Calculated properties

PET-MAD-S 1.6+D3(BJ) (machine-learned potential) gives NaLiAg2In4S8 (C2) a formation energy referenced to the I-4 phases of LiAgIn2S4 and NaAgIn2S4 of 5.398 meV per atom.